- In₂AlN₃ (indium aluminum nitride) (P3̄m1, #164), (101̄0) face, 10.9 Å thick layer: r2SCAN+D3(BJ) vacuum work function 5.09 eV
- Mo-Ir-Pt compound Mo₃IrPt₂ (P2/m, #10), (100) face, 14.6 Å thick layer: hybrid DFT (HSE06) vacuum work function 5.10 eV
- TaS₅ (tantalum sulfide) (P2₁/m, #11), 2D sheet, 1L: mBEEF (remark: doubtful) vacuum work function 5.18 eV
- HfB12 (Fm-3m), (001) surface, 3.7 Å film: DFT (LDA) vacuum work function 6.11 eV